DFT results

| Crystal | System | Method | Remark | Result |
|---|---|---|---|---|
| aminated monoclinic HfO2(001), with 3.8 bridging NH2 and 3.8 bridging OH per nm² | reaction O-H* + Ru(EtCp)2 → O-Ru(EtCp)* + EtCpH (Ru(EtCp)2 = bis(ethylcyclopentadienyl)ruthenium), 1.06 nm² cell, gas at 10 Pa | transition-state theory on ωB97M-V//r2SCAN+rVV10 | r2SCAN+rVV10 missed its lab check on sticking probabilities; a higher saddle may lie on the way; crowded by its periodic images; the slab has a lower form | Arrhenius activation energy of the reaction from the adsorbed state (250 °C) 2.56 eV; log10 of the rate constant of the reaction from the adsorbed state in s⁻¹ (250 °C) -11.5; log10 of the reverse rate constant in s⁻¹ (250 °C) 5.7; log10 of the reaction probability per collision (250 °C) -19.7 |
| bare (0001) face of ruthenium | reaction HfCl4 → HfCl3* + Cl* at a full inhibitor layer of (dimethylamino)dimethyl(3,3,3-trifluoropropyl)silane (bound by SiMe2(C2H4CF3)(NMe2) → SiC7H15NF3* + ½ H2; 1.9 per nm²), less one molecule per cell,, 1.57 nm² cell, gas at 10 Pa | transition-state theory on optB88-vdW//r2SCAN+rVV10 | not checked against measurements; an unconfirmed saddle; the inhibitors move aside, over an unknown barrier; with estimated vibrations | Arrhenius activation energy of the reaction from the adsorbed state (250 °C) 0.42 eV; log10 of the rate constant of the reaction from the adsorbed state in s⁻¹ (250 °C) 9.0; log10 of the reverse rate constant in s⁻¹ (250 °C) 9.6; log10 of the forward rate per site in s⁻¹, ignoring the reverse reaction (250 °C) 4.1 |